First-principles data

rutile TiO2 was studied in SevenNet-l3i5 (machine-learned potential), where its elastic constant C44 equals 101.4 GPa, its Poisson's ratio (Hill average) equals 0.299, its longitudinal speed of sound in a polycrystal equals 9.206 km/s, its transverse speed of sound in a polycrystal equals 4.928 km/s and its elastic Debye temperature equals 743.6 K. When TiO2 (P42/mnm) is measured, the C44 is 125 GPa (rutile, single crystal, 293 K), the Poisson's ratio is 0.28 (296 K, purity 99.6%, sample density 4.01 g/cm3), the longitudinal speed of sound is 9.2 km/s (rutile, single crystal, 298 K, Hill average from single-crystal constants, Brillouin scattering), the transverse speed of sound is 5.04 km/s (rutile) and the Debye temperature is 758 K (rutile, single crystal, calorimetric, low-temperature limit, helium range).
Fr3OI (P63/mmc) was studied in PET-MAD-S 1.6 (machine-learned potential), where its elastic constant C44 equals 0.63 GPa, its Poisson's ratio (Hill average) equals 0.347, its longitudinal speed of sound in a polycrystal equals 1.432 km/s, its transverse speed of sound in a polycrystal equals 0.693 km/s and its elastic Debye temperature equals 65.53 K.
Li3AcP2 (P-3m1) was studied in hybrid DFT (HSE06), where its elastic constant C44 equals 43.82 GPa, its Poisson's ratio (Hill average) equals 0.196, its longitudinal speed of sound in a polycrystal equals 5.025 km/s, its transverse speed of sound in a polycrystal equals 3.090 km/s and its elastic Debye temperature equals 381.6 K.
Within DFT (r2SCAN), LiCu2TaS4 (P-42m) is found to have an elastic constant C44 of 6.46 GPa, a highest zone-centre vibration of the computed cell of 434.8 cm⁻¹, a Poisson's ratio (Hill average) of 0.253, a longitudinal speed of sound in a polycrystal of 3.374 km/s, a transverse speed of sound in a polycrystal of 1.940 km/s and an elastic Debye temperature of 225.5 K.